* N2 adsorbed on Ir(111) precovered with 7.8 Cl per nm², 1.03 nm² cell: rev-vdW-DF2 (remark: the layer rearranges into a higher form than its reference, and a lower one may exist; the search may have missed a lower arrangement of the layer) shortest bond from adsorbate N to surface Ir 1.94 Å, N-N bond length within the adsorbate 1.11 Å
* polar Pca2₁ Hf0.5Zr0.5O2 with cation-site fractions of 3.12% Ba and 3.12% W, σ = 0, single SQS configuration, Hf15Zr15BaWO64: LDA (remark: not checked against measurements) Hill bulk modulus 210 GPa, Hill shear modulus 105 GPa
* SiHCl3 on a free-standing WS2 monolayer, adsorbed as the whole molecule, 0.72 per square nanometre: r²SCAN+rVV10 (remark: not checked against measurements) adsorption energy (negative if bound) -0.36 eV
* amorphous indium zinc oxide with an atomic In:Zn ratio of 5:1, O atom (bonded to 3 In at 2.12 to 2.16 Å), defect-free, melt-quenched sample 3: LAK on r²SCAN geometries (remark: such values missed their lab check; a learned potential made the glass) quadrupole coupling C_Q of ¹⁷O 2.34 MHz
* the aqueous cleavage of the Ti-N bond of Ti(OH)3-NHTi(OH)3 (a cluster model of the oxidised surface of a nitride of Ti) by oxalic acid, 3 further explicit waters, etchant at 1 mol/L, a path on which the metal first binds the new group: PBE0-D3(BJ)/SMD//B3LYP-D4 (remark: this method missed its lab check; the change with temperature is unreliable; the metal has fewer neighbors than in many solids, so may react far more easily than its film; the metal may hold too few waters; ωB97M-V's barriers on metals are below measured ones; forms with a further bridge, which can be much lower, were left out) log10 of the Eyring rate per bond in s⁻¹ (80 °C, 1 mol/L of etchant) 8.2
* 2-atom gold cluster supported on clean CoSi2(111) with Si-Co-Si trilayer termination, most stable isomer lying flat on the surface: r²SCAN+rVV10 shortest Au-Au distance within the cluster 2.85 Å, shortest distance to a surface Si atom 2.45 Å, net Bader charge on the cluster -0.81 e, net Hirshfeld spin moment on the cluster 0.0 μB, adhesion energy against the free cluster frozen in this shape (positive if bound) 5.69 eV
* NH2/H-terminated AlN(10-10) (one NH2 on each surface Al, one H on each surface N), band of the rock of NH2 bonded to Hf (2 modes per cell) at the reacting site after the step N-H* + N-Hf(NH2)3* → (N)2Hf(NH2)2* + NH3 (earlier: HfCl4 binds at N-H and loses Cl as HCl, then NH3 replaces the grafted group's Cl with NH2, releasing HCl (three times)), lateral cell size 0.9 nm²: r²SCAN+rVV10 (remark: the product may have lower forms; less sure, as it couples to atoms that were held) harmonic wavenumber of the band's lowest mode 544 cm-1, harmonic wavenumber of the band's highest mode 558 cm-1
* OH/H-terminated Si(100)-(2×1) (one of each per dimer, all OH on the same side of the dimer row), surface Si atom (bonded to H and 2 Si, and to C of the adsorbate; 1.4 Å below the adsorbate-free surface's top heavy atom) beside reacted CH2 (inserted into a surface Si-Si bond), adsorbed at a surface density of 0.85 × 10¹⁴ per cm²: HSE06 ΔSCF on r²SCAN+rVV10 geometries (remark: the surface is metastable, as it has a lower form; other products may be lower) core-level Si 2p3/2 binding energy (from the vacuum level of the adsorbate-free surface, calibrated to one measured line) 104.17 eV, core-level Si 2p3/2 binding-energy shift (relative to the substrate's own line) 0.49 eV
* NiSi2 (Fm-3m), fluorite-type structure, in tension along [111], other stresses relaxed: r²SCAN (remark: this method missed its lab check; in r2SCAN an instability sets in before the peak) ideal tensile strength (first peak of the true stress) 26.9 GPa, ratio of the ideal strength to the Young's modulus 0.106
* hydroxylated wurtzite ZnO(0001) (5.6 bridging OH/nm²), surface O atom (bonded to 3 Zn, and to Zn of the adsorbate; level with the adsorbate-free surface's top heavy atom) beside the adsorbed product of the step O-H* + ZnMe2 → O-ZnMe* + CH4, adsorbed at a surface density of 0.92 × 10¹⁴ per cm²: r²SCAN on r²SCAN+rVV10 geometries (remark: the slab has an unscreened polarization field; the product may have lower forms) Bader charge of O (ground state) -1.25 e, Bader charge of O (with the core hole, counting its charge) -0.80 e
* Si2N2O (Cmc21), Cu on Si's site, charge -3, atom: N with 2 Si at 1.62 to 1.63 Å and 1 Cu at 1.95 Å, 2.0 Å from the defect: r²SCAN Bader charge of N (ground state) -2.22 e, change in the Bader charge of N (from the perfect crystal) 0.11 e
* MgAl2O4 spinel (Fd-3m), point defect S_O: r²SCAN Bader charge of the S atom (defect charge +4) 0.95 e, Bader charge of the S atom (defect charge +2) -0.46 e, Bader charge of the S atom (defect charge +1) -1.08 e, Bader charge of the S atom (defect charge 0) -1.65 e
* F-terminated amorphous HfO2 (6.7 F nm⁻²), surface Hf atom (bonded to 6 O, and to F of the adsorbate; 3.7 Å below the adsorbate-free surface's top heavy atom) beside intact adsorbed MoF6, adsorbed at a surface density of 0.84 × 10¹⁴ per cm²: PBEsol ΔSCF on r²SCAN+rVV10 geometries (remark: its lab check passed, but had no case like this; one small patch, and a learned potential made the glass; the surface is metastable, as it has a lower form; a bond of the surface opens; less sure for a transition metal in a compound) core-level Hf 4f7/2 binding-energy shift (relative to the substrate's own line) 0.27 eV
* aqueous cleavage of the Si-N bond of Si(OSi(OH)3)(OH)2-NHSiH3 (a cluster model of nitride with silica on it) by HO2⁻ (keeping its O-O bond), associative attack at 1 molar etchant, with 3 more water molecules included explicitly: LC-ωPBE-D3(BJ)/SMD//B3LYP-D4 (remark: this method missed its lab check) Gibbs energy of the reactant complex relative to the separated reactants (25 °C) -18.5 kJ/mol, Gibbs energy of the first transition state relative to the separated reactants (Si-O forms, 25 °C) 15.0 kJ/mol, Gibbs energy of the first intermediate relative to the separated reactants (adduct, 25 °C) -0.3 kJ/mol, Gibbs energy of the second transition state relative to the separated reactants (H transfer, 25 °C) 22.7 kJ/mol, Gibbs energy of the second intermediate relative to the separated reactants (adduct, 25 °C) -6.1 kJ/mol, Gibbs energy of the third transition state relative to the separated reactants (Si-N breaks, 25 °C) 9.6 kJ/mol
* MoHF5 + H2 → MoH2F4 + HF (gas-phase protonolysis): PBE0-D3(BJ) on a saddle from the learned potential OrbMol-v2 (remark: not checked against measurements; DFT didn't confirm this saddle) transition-state electronic energy relative to the separated reactants (singlet path) 83.0 kJ/mol
* 3C-SiC, point defect Sc_Si, charge-state-specific ground-state geometry: DD-r²SCAN (remark: not checked against measurements) relaxation volume (charge -1, Fermi level at the valence band top) 10.2 Å³, relaxation volume (charge -1, Fermi level at the conduction band bottom) 10.5 Å³, slope of the formation energy with tensile biaxial strain in the (001) plane (charge -1, Fermi level at the valence band top) -201 meV/%, slope of the formation energy with tensile strain under uniaxial stress along [110] (charge -1, Fermi level at the valence band top) -106 meV/%